optPBE-vdW run on hexagonal HfPdNiAl (P63mc) finished: computed band gap = 0.00 eV
r²SCAN run on In8P3Sb5 (P3m1) finished: computed band gap = 0.00 eV
DD-r2SCANH run on monoclinic BaPbHgO2Cl2 (Cm), at the lattice parameters of BaPbHgO2Br2 finished: computed band gap = 5.11 eV
PBEsol run on ZnRhSi2 (P4/nmm), +1.5% uniaxial strain along [010] finished: computed band gap = 0.00 eV
DSH run on orthorhombic CaPb2Hf3O9 (Cmmm), under 1.5 GPa pressure (remark: doubtful: the k-points may have missed a band edge, or a crossing of bands) finished: computed band gap = 5.00 eV
HISS run on monoclinic C4H16Cl4FeN2 (P21/c), under 2 GPa pressure finished: computed band gap = 5.10 eV
r2SCAN0 run on Na2CdSiSe3Te (Cm), at 0.5 GPa finished: computed band gap = 2.84 eV
HSE06 run on rhombohedral Hf3Zr3PtPd (R3) finished: computed band gap = 0.00 eV